| crystal | system | theory | remark | +4/+3 trap level above the Al<sub>0.25</sub>Ga<sub>0.75</sub>N valence band edge [eV] |
|---|---|---|---|---|
| V_Ga near the interface of Si<sub>3</sub>N<sub>4</sub> on the polar faces of Al<sub>0.25</sub>Ga<sub>0.75</sub>N | 5.8 Å into the Al<sub>0.25</sub>Ga<sub>0.75</sub>N from interface 1, the metal face, (0001), of Al<sub>0.25</sub>Ga<sub>0.75</sub>N against Si<sub>3</sub>N<sub>4</sub>, site bonded to 4 N | TASK | one site in one model; one charge is only metastable; the defect moves or rebonds away from this site; the same calculation in HSE06 missed its lab check | -0.09 |